Crystal & Case & Theory & Remark & Arrhenius activation energy for molecular desorption (250 °C) [eV] & log10 of the first-order rate constant for molecular desorption in s⁻¹ at 150 °C & log10 of the first-order rate constant for molecular desorption in s⁻¹ at 250 °C & log10 of the first-order rate constant for molecular desorption in s⁻¹ at 350 °C \\
\hline
OH-terminated amorphous SiO$_2$ (4.1 OH nm⁻²) & (cyclopentadienyl)tris(dimethylamido)hafnium adsorbed on a full inhibitor layer of 1,2,4-triazole (bound by triazole + OH* → C2H2N3* + H2O; 3.4 per nm²), 1.45 nm² supercell & transition-state theory on HSE06-D3(BJ)//r²SCAN+rVV10 & not checked against measurements; one patch of a glass that a learned potential made; the slab has a lower form; with estimated vibrations & 0.78 & 9.8 & 11.6 & 12.8 \\